formula, space group, method, result
SrCuAu2, R-3m, r²SCAN, nearest-neighbour bond length d(Cu–Au) 2.65 Å; nearest-neighbour bond length d(Sr–Au) 3.25 Å
La2Ru, Pnma, r²SCAN, nearest-neighbour bond length d(La–Ru) 2.45 Å
BaAg(SeO3)2, C2/c, r²SCAN, nearest-neighbour bond length d(Se–O) 1.67 Å; nearest-neighbour bond length d(Ag–O) 2.13 Å; nearest-neighbour bond length d(Ba–O) 2.79 Å
YCo2Al3, Imma, r²SCAN, nearest-neighbour bond length d(Co–Al) 2.47 Å; nearest-neighbour bond length d(Y–Co) 3.00 Å
K2HgNpCl6, R3, r2SCAN+rVV10, nearest-neighbour bond length d(Np–Cl) 2.61 Å; nearest-neighbour bond length d(K–Cl) 3.08 Å; nearest-neighbour bond length d(Hg–Cl) 3.54 Å
Sr2Ag3In2, Cmcm, r²SCAN, nearest-neighbour spacing d(Ag–Ag) 2.70 Å; nearest-neighbour bond length d(Ag–In) 2.86 Å; nearest-neighbour bond length d(Sr–Ag) 3.27 Å
Ni5Ga, Cmmm, r²SCAN, nearest-neighbour spacing d(Ni–Ni) 2.45 Å; nearest-neighbour bond length d(Ni–Ga) 2.49 Å
BaMgAl2Sn, Imm2, r²SCAN, nearest-neighbour spacing d(Al–Al) 2.75 Å; nearest-neighbour bond length d(Al–Sn) 2.77 Å; nearest-neighbour bond length d(Mg–Al) 2.80 Å; nearest-neighbour bond length d(Ba–Sn) 3.62 Å